First-principles data

When the band of the skeletal bend at N bonded to two C and Hf (mixed with the torsion of CH3 bonded to N; torsion of CH3 bonded to C; one mode per cell) at the reacting site before the step O-H* + O-Hf(NEtMe)3* → (O)2Hf(NEtMe)2* + HNEtMe (earlier: Hf(NEtMe)4 binds at O-H and loses NEtMe as HNEtMe) on amorphous SiO2 surface model (OH coverage = 4.1 nm⁻²) (lateral cell size 1.5 nm²) is calculated with DFT (PBEsol) (remark: not checked against measurements; one small patch, and a learned potential made the glass; less sure, as it couples to atoms that were held; rough, from few k-points), the infrared intensity (per cell, summed over both in-plane directions) is 110 km/mol.

We ran rev-vdW-DF2 on the band of the bend of SiH bonded to three Si (the higher in wavenumber of 2 such; one mode per cell) at the reacting site after the step BH3(g) → BH2* + H* (at the two atoms of one dimer (bare Si and bare Si)) on clean Si(001)-2×1 (2.4 nm² cell) (remark: not checked against measurements; the product may have lower forms) and found that its infrared intensity (per cell, field normal to the surface) is 0.0 km/mol.